Nitrogen in an interstitial position adjacent to oxygen in an interstitial position in 4H-SiC [P63mc] (4H polytype, charge -1, on the C site with 4 Si at 1.88 to 1.90 Å, atom: N with 1 C at 1.42 Å and 2 Si at 1.68 to 1.74 Å, part of the defect) was studied in r2SCAN meta-GGA, where its ground-state partial charge on nitrogen from Bader analysis equals -1.93 e. A surface N atom (bonded to H and 3 Ga; level with the adsorbate-free surface's top heavy atom) beside reacted EtOH (split into C2H5O (on Ga) and H (on N)) on bare GaN (10-10) substrate (coverage 1.01 per nm²) was studied in r2SCAN on r2SCAN+rVV10 geometries (remark: other products may be lower), where its Bader effective charge of nitrogen in the ground state equals -1.51 e and its final-state partial charge on N from Bader analysis, including the charge of the core hole equals -1.33 e. An N atom (in C6H18HfN3; bonded to 2 C and Hf; one of 2 alike) of the adsorbed product of the step O-Hf(NEtMe)3* + NH3 → O-Hf(NH2)(NEtMe)2* + HNEtMe (earlier: Hf(NEtMe)4 binds at O-H and loses NEtMe as HNEtMe) on hydroxylated α-cristobalite SiO2(101) (single silanols, 4.9 OH/nm²) (coverage 0.61 per nm²) was studied in r2SCAN on r2SCAN+rVV10 geometries (remark: the product may have lower forms), where its Bader effective charge of nitrogen in the ground state equals -1.29 e, its final-state partial charge on N from Bader analysis, including the charge of the core hole equals -1.20 e, its adsorbate's uptake of Bader electrons in response to core ionisation (overstates the charge transfer) equals 0.12 and its highest minus lowest initial-state N 1s core-level shift (CLS) among like atoms equals 0.08 eV. An N atom (bonded to 2 C and Zr; one of 2 alike) of intact adsorbed Zr(NMe2)4 on bare NiAl (110) substrate (coverage 1.08 per nm²) was studied in r2SCAN on r2SCAN+rVV10 geometries, where its Bader effective charge of nitrogen in the ground state equals -1.28 e.